DFT results

According to PET-OMat-S (machine-learned potential), InAl2AsSb2 (Imm2) has a lowest optical phonon at the zone centre (negative if imaginary) of 57.41 cm⁻¹.
At the MACE-MPA-0 (machine-learned potential) level, FeNi₆ intermetallic (I4/mmm, tetragonal) shows a lowest optical phonon at the zone centre (negative if imaginary) of 95.74 cm⁻¹.
At the SevenNet-0 (machine-learned potential) level, FeRhCoGa intermetallic (F-43m, cubic) shows a lowest optical phonon at the zone centre (negative if imaginary) of 132.6 cm⁻¹.
According to PBEsol, Li2PbF6 (P-31m) has a lowest optical phonon at the zone centre (negative if imaginary) of 130.4 cm⁻¹.
At the PET-MAD-S 1.6 (machine-learned potential) level, the lanthanum copper silicide La₂Cu₃Si (P6₃/mmc, hexagonal) shows a lowest optical phonon at the zone centre (negative if imaginary) of 73.62 cm⁻¹.
At the PBEsol level, the yttrium gold silicide YAuSi (Pnma, orthorhombic) shows a lowest optical phonon at the zone centre (negative if imaginary) of 49.18 cm⁻¹.
At the MACE-MPA-0 (machine-learned potential) level, NiAlP (F-43m) shows a lowest optical phonon at the zone centre (negative if imaginary) of 221.7 cm⁻¹.
At the PBEsol level, Hg3Zn2Se2Te3 (Cm) shows a lowest optical phonon at the zone centre (negative if imaginary) of 21.06 cm⁻¹.